{"compound": "LiCaAs (lithium calcium arsenide)", "space_group": "Pnma", "system": "H interstitial defect", "method": "the study of a defect (r2SCAN+rVV10, against HSE06's band edges)", "defect's formation energy in mid-gap, under the growth that favours it [eV]": 1.11}
{"compound": "Y3Ga5O12 (yttrium gallium garnet)", "space_group": "Ia-3d", "system": "F interstitial defect", "method": "the study of a defect (r2SCAN, against HSE06's band edges)", "defect's formation energy in mid-gap, under the growth that favours it [eV]": 2.83, "interstitial's formation energy in mid-gap, from its element [eV]": -0.33}
{"compound": "In4Sn3O12 (indium tin oxide)", "space_group": "P-1", "system": "Mg interstitial defect", "method": "the study of a defect (r2SCAN, against HSE06's band edges)", "defect's formation energy in mid-gap, under the growth that favours it [eV]": -1.64, "interstitial's formation energy in mid-gap, from its element [eV]": -4.82}
{"compound": "Ga4Sb3As", "space_group": "P-43m", "system": "Cd interstitial defect", "method": "the study of a defect (r2SCAN+rVV10, against HSE06's band edges)", "defect's formation energy in mid-gap, under the growth that favours it [eV]": 1.87, "interstitial's formation energy in mid-gap, from its element [eV]": 1.87}
{"compound": "β-zinc diphosphide", "space_group": "P2_1/c", "system": "In on the P site", "method": "the study of a defect (r2SCAN, against HSE06's band edges)", "defect's formation energy in mid-gap, under the growth that favours it [eV]": 1.49}
{"compound": "Sc2TiO5 (scandium titanium oxide)", "space_group": "Cmc2_1", "system": "vanadium on the Sc site", "method": "the study of a defect (r2SCAN, against HSE06's band edges)", "defect's formation energy in mid-gap, under the growth that favours it [eV]": -0.70}
{"compound": "CdCu2GeTe3Se", "space_group": "Cm", "system": "Ta on the Cu site", "method": "the study of a defect (r2SCAN+rVV10, against HSE06's band edges)", "defect's formation energy in mid-gap, under the growth that favours it [eV]": 3.77}
{"compound": "La3SnO6 (lanthanum tin oxide)", "space_group": "R-3", "system": "Co interstitial defect", "method": "the study of a defect (r2SCAN, against HSE06's band edges)", "defect's formation energy in mid-gap, under the growth that favours it [eV]": 1.23, "interstitial's formation energy in mid-gap, from its element [eV]": 1.23}
{"compound": "Ca3GaN3 (calcium gallium nitride)", "space_group": "P6_3/m", "system": "C on the N site", "method": "the study of a defect (r2SCAN+rVV10, against HSE06's band edges)", "defect's formation energy in mid-gap, under the growth that favours it [eV]": 2.38}
{"compound": "Cd5TeSe4", "space_group": "P3m1", "system": "C interstitial defect", "method": "the study of a defect (r2SCAN+rVV10, against HSE06's band edges)", "defect's formation energy in mid-gap, under the growth that favours it [eV]": 5.34, "interstitial's formation energy in mid-gap, from its element [eV]": 5.34}
{"compound": "YTa3N6 (yttrium tantalum nitride)", "space_group": "P2_1/m", "system": "Li interstitial defect", "method": "the study of a defect (r2SCAN, against HSE06's band edges)", "defect's formation energy in mid-gap, under the growth that favours it [eV]": 0.40, "interstitial's formation energy in mid-gap, from its element [eV]": -1.31}
{"compound": "tetradymite-type Bi2Te2Se", "space_group": "R-3m", "system": "interstitial Ag", "method": "the study of a defect (r2SCAN+rVV10, against HSE06's band edges)", "defect's formation energy in mid-gap, under the growth that favours it [eV]": 0.28, "interstitial's formation energy in mid-gap, from its element [eV]": 0.28}